DFT results

Crystal; Space group; System; Theory; Remark; Most positive thermodynamically stable charge state [e]; Minimum stable charge q_min [e]
rhombohedral GaInZnO4; R3m, rhombohedral; boron at the zinc position; DD-RSH-CAM; "a further charge may be stable; this method missed its lab check"; 1; 0.00